First-principles data

formula  space group  case  method  E(ε) − E(0) [meV/atom]  ⟨σ∥⟩ (tension positive) [GPa]
Ga7AlP2As6  #146  (0001) plane strained biaxially by +1.2%  GFN1-xTB (tight binding)  2.351  1.431